Calculated properties

| Formula | Symmetry | Functional | Result |
|---|---|---|---|
| trigonal Ba3Lu2OsO9 (barium lutetium osmium oxide) | No. 164 | r²SCAN | site moments (Os) 0.90 μB |
| triclinic MgIn2VO6 (magnesium indium vanadium oxide) | No. 1 | r²SCAN+U | site moments (V) 0.78 μB |
| triclinic C16H20MnN10O4S2 | No. 2 | r²SCAN+rVV10 | site moments (Mn) 4.20 μB |
| triclinic KLiNp2Cl8 (potassium lithium neptunium chloride) | No. 2 | r²SCAN+rVV10 | site moments (Np) 3.66 μB |
| CoNiPd2 | P4/mmm | r²SCAN | site moments (Co) 2.26 μB; site moments (Ni) 0.92 μB; site moments (Pd) 0.31 μB |
| tetragonal NiRhPt2 intermetallic | No. 123 | r²SCAN | site moments (Ni) 1.03 μB; site moments (Rh) 0.51 μB; site moments (Pt) 0.23 μB |
| monoclinic Sc6HfZr3 intermetallic | No. 11 | r²SCAN | site moments (Hf) 0.13 μB |
| monoclinic Fe2Pd8Sn intermetallic | No. 12 | r²SCAN | site moments (Fe) 3.50 μB |
| monoclinic Na2Cr2USe6 (sodium chromium uranium selenide) | No. 12 | r²SCAN | site moments (Cr) 2.99 μB; site moments (U) 2.00 μB |
| monoclinic RbNp(SO4)2 | No. 14 | r²SCAN+U | site moments (Np) 3.55 μB |
| tetragonal LaScSb (lanthanum scandium antimonide) | No. 139 | r²SCAN+rVV10 | site moments (La) 0.33 μB; site moments (Sc) 0.66 μB; site moments (Sb) -0.05 μB |
| triclinic SrCr(PO4)2 | No. 2 | r²SCAN+U | site moments (Cr) 1.75 μB |
| monoclinic Li3MnCr2S6 (lithium manganese chromium sulfide) | No. 12 | r²SCAN | site moments (Mn) 3.74 μB; site moments (Cr) 2.78 μB |
| tetragonal AgRuO4 (silver ruthenium oxide) | No. 82 | r²SCAN | site moments (Ru) 0.41 μB; site moments (O) 0.08 μB |
| triclinic MnIn2VCl6 (manganese indium vanadium chloride) | No. 2 | r²SCAN+U | site moments (Mn) 4.48 μB; site moments (V) 2.54 μB |
| rhombohedral MnCo2NiGa4 intermetallic | No. 166 | r²SCAN | site moments (Mn) 3.43 μB; site moments (Co) 1.09 μB; site moments (Ni) 0.28 μB |
| tetragonal ZnV2Te4 (zinc vanadium telluride) | No. 141 | r²SCAN+rVV10 | site moments (V) 2.11 μB; site moments (Te) -0.12 μB |
| monoclinic Mn2Cu3Au4 intermetallic | No. 12 | r²SCAN | site moments (Mn) 4.14 μB |
| monoclinic ZrRh2Pt8 intermetallic | No. 12 | r²SCAN | site moments (Zr) -0.03 μB; site moments (Rh) 0.62 μB |
| tetragonal PbFe2PaO8 (lead iron protactinium oxide) | No. 119 | r²SCAN+U | site moments (Pa) -0.04 μB |
| monoclinic Rb2NiNp3O12 (rubidium nickel neptunium oxide) | No. 12 | r²SCAN+U | site moments (Ni) 1.68 μB |
| orthorhombic Nb6Cr5Mn intermetallic | No. 71 | r²SCAN | site moments (Mn) 0.70 μB |
| rhombohedral CuTiS2 (copper titanium sulfide) | No. 160 | r²SCAN | site moments (Ti) 0.57 μB |
| Sc4RuBi | C2/c | r²SCAN | site moments (Ru) -0.10 μB |
| triclinic NpMoO4(OH)2 | No. 2 | r²SCAN+U | site moments (Np) 1.75 μB; site moments (Mo) 0.52 μB |
| Zr6CoGe2 | P-62m | r²SCAN | site moments (Co) 0.24 μB |
| rhombohedral BaBe2VF8 (barium beryllium vanadium fluoride) | No. 148 | r²SCAN+U | site moments (V) 2.31 μB |
| cubic CsNiPO4·6H2O | No. 216 | r²SCAN+U | site moments (Ni) 1.76 μB |
| FePt2Cu | I4/mmm | r²SCAN | site moments (Fe) 3.44 μB; site moments (Pt) 0.34 μB; site moments (Cu) 0.05 μB |
| K2MgRh2O6 | R-3 | r²SCAN | site moments (Rh) 0.54 μB; site moments (O) 0.11 μB |
| Tl4Mg3MnF12 | Im-3m | r²SCAN+U | site moments (Mn) 4.29 μB |
| cubic BaW4O12 (barium tungsten oxide) | No. 229 | r²SCAN+U | site moments (W) 0.06 μB |